Calculated properties

aluminum arsenide (AlAs), B_i, [defect] = 1×10²⁰ cm⁻³, q = +1, ignoring scattering from mobile carriers | PBEsol (partly with r2SCAN force constants) + T-matrix and Boltzmann transport (remark: the same calculation in r2SCAN missed its lab check on dopants that give free carriers; the defect's scattering is probably a little low; from a small supercell, whose images affect the defect strongly; rough, as a distortion around the defect is nearly unstable; rough, as it relaxed to another structure than r2SCAN's; that move may be an artifact of one k-point) | lattice thermal conductivity reduction at 300 K 62 % | added lattice thermal resistivity Δ(1/κL) at 300 K 23 m K/kW
a free-standing (100) film of 8 cation layers cut from tetragonal (P42/nmc) Hf0.5Zr0.5O2, indexed on a 3.6 × 3.6 × 5.2 Å cell, Hf and Zr in alternate planes, in-plane lattice relaxed, with areas as cut, bare | LDA on r2SCAN+rVV10 geometries (remark: not checked against measurements; the film left that phase as it relaxed, and what it became depends on the search) | surface excess energy per unit area relative to the parent crystal, averaged over both sides 1.027 J m-2 | E − E(bulk monoclinic P21/c) 381.8 meV per cation | absolute electrostatic potential energy difference between the vacuum regions on either side of the slab 0.00 eV
amorphous SiO2, reaction Si-O + HF → Si-F + H-O of one molecule with one Si-O bond, at one 1.63 Å bond picked as typical, with the attacked Si bonded to 4 O, and the leaving O to 2 Si at an angle of 126° to the bond, at the transition state | r2SCAN+rVV10 (remark: a learned potential made the glass; the highest of 2 saddles) | ν_imag (rest of the glass frozen) 390 cm⁻¹ | Si–O distance (attacked atom to leaving atom) 1.79 angstrom | Si···F separation of the attacked centre and the guest molecule's F 1.90 angstrom | d(F_molecule–H_transferred) 1.29 angstrom | separation between the departing oxygen and the hydrogen being transferred 1.10 angstrom
Sr-doped polar orthorhombic HfO2 (Pca2₁) with Sr on 6.25% of cation sites and charge-compensating vacancies on 3.12% of O sites, (111) film, +2% biaxial strain, one Hf30Sr2O62 SQS | GGA-PBEsol (remark: not checked against measurements; the polar phase is strongly distorted) | lattice constant a 5.246 angstrom | unit-cell edge b 5.068 angstrom | cell length c 5.135 angstrom
gas-phase dissociative ionization e⁻ + ZnCl2(NCMe) → ZnCl(NCMe)⁺ + Cl + 2 e⁻, NCMe: acetonitrile | B2GP-PLYP-D3(BJ)//ωB97X-D3(BJ) (remark: not checked against measurements) | minimum energy thermochemically required for the reaction at 0 K 10.33 eV
polar orthorhombic (Pca21) Hf0.5Zr0.5O2 with Ga on 12.5% of the cation sites and Ta on 12.5% of the cation sites, mechanically free, single Hf12Zr12Ga4Ta4O64 SQS, monodomain, long axis as 1, polarization as 3, sign of P taken from the fluorite reference | r2SCAN+rVV10 (remark: not checked against measurements) | elastic stiffness constant C11 256 GPa | elastic stiffness constant C22 360 GPa | elastic stiffness constant C33 377 GPa | elastic stiffness constant C23 121 GPa | elastic stiffness constant C13 67 GPa | elastic stiffness constant C12 88 GPa
zinc(II) oxide (ZnO), Ru_Zn, charge +2, atom: O with 1 Ru at 1.89 Å and 3 Zn at 2.05 to 2.11 Å, 1.9 Å from the defect | r²SCAN | O Bader charge q (ground state) -1.10 e | shift in the QTAIM atomic charge of O from its value in the defect-free crystal 0.17 e
cubic scandium trialuminide (Al3Sc) (Pm-3m), vacancy-mediated magnesium diffusion, substitutional on the Al site, paired with V_Al | optB86b-vdW on r2SCAN geometries (remark: not checked against measurements) | vacancy–solute binding energy, positive for attraction -0.05 eV
amorphous oxide of In and Zn in the atomic ratio 1:1, In atom (neighbours O at 2.15, 2.20, 2.21, 2.22, 2.36 and 2.39 Å; nearest metal In at 3.23 Å), pristine structure from quench run 1 | HSE06 ΔSCF on r2SCAN geometries (remark: not checked against measurements; a learned potential made the glass) | ΔEB(In 3d) with respect to the pristine-film In average 0.44 eV
monoclinic IGZO (InGaZnO4) (P2/m), H_i–Li_Zn center, ordered cations, ground-state configuration in each charge state | HSEsol (remark: not checked against measurements) | defect relaxation volume for q = 0 -0.3 Å³ | rate of change of formation energy with (001) in-plane biaxial tensile strain at charge 0 30 meV/% | formation energy change per unit tensile strain under [100] uniaxial stress, defect charge 0 3 meV/%
amorphous 5:1:6 indium-gallium-zinc oxide, Zn atom (bonded to 4 O; 3.73 Å from the defect) at interstitial H (charge +1; as a hydroxyl; nearest metals Zn at 2.4 Å, Zn at 2.4 Å, In at 2.5 Å, Zn at 2.8 Å and In at 2.9 Å) | r²SCAN (remark: such values missed their lab check; a learned potential made the glass) | electric quadrupole interaction constant C_Q(⁶⁷Zn) -12.7 MHz | electric field gradient asymmetry parameter 0.84
hexagonal CaPt2 (P63/mmc), at the r2SCAN equilibrium geometry | r2SCAN + SOC + Boltzmann transport with a constant mean free path (remark: the same calculation in r2SCAN missed its lab check) | apparent carrier conc. n_Hall at 295 K (from magnitude of avg. RH) 0.893 ×10²² cm⁻³ | Hall-effect mobility at 295 K per nm of carrier mean free path 2.80 cm²/Vs